First-principles data

reaction Al(C2H5)3* → Al(C2H5)2* + C2H5* on Al-terminated RuAl(100) precovered with 2.5 Me-amd per nm², 1.61 nm² cell, Me-amd: N,N'-dimethylacetamidinate by rev-vdW-DF2 (remark: this method missed its lab check on clean surfaces' barriers; the layer rearranges into a higher form than its reference, and a lower one may exist; the clean surface's cell may differ in width) → E_TS(covered) − E_TS(clean), both relative to the gas phase 0.79 eV
CO2(a) → CO(a) + O(a) on the Rh(211) surface with a preadsorbed oxygen density of 7.5 atoms/nm², 1.07 nm² cell by optB88-vdW//rev-vdW-DF2 (remark: the same calculation in rev-vdW-DF2 missed its lab check on clean surfaces' barriers; the barrier may be too high, as the path starts above the reactants' lowest state; the layer rearranges into a higher form than its reference, and a lower one may exist; it binds differently on the clean surface) → E_TS(covered) − E_TS(clean), both relative to the gas phase 0.92 eV
α-Al2O3 [R-3c], Hf on Al's site next to La on Al's site, charge +2, spin 1/2, about C1 symmetry, nucleus: O with 4 Al at 1.88 to 2.23 Å and 1 O at 2.08 Å, with the most spin by r²SCAN on HSE06 geometries (remark: in a test radical the isotropic part was over 25% off the all-electron value) → isotropic hyperfine interaction with the oxygen-17 nucleus -77.3 MHz, ¹⁷O anisotropic hfi parameter (A∥ − a)/2 -75.8 MHz
monoclinic HfO2 [P21/c], Nb on Hf's site next to Zr on Hf's site, charge -1, spin 1, about C1 symmetry, nucleus: Nb with 7 O at 2.11 to 2.28 Å, part of the defect and with the most spin by DFT-HSE06 → net unpaired spin inside the atomic Voronoi polyhedron 1.487 electrons, l = 0 projected spin population in the atom's PAW sphere 0.010 electrons, p-orbital spin population in the atom's PAW sphere 0.013 electrons, d-projected spin magnetization within the atom's PAW sphere 1.423 electrons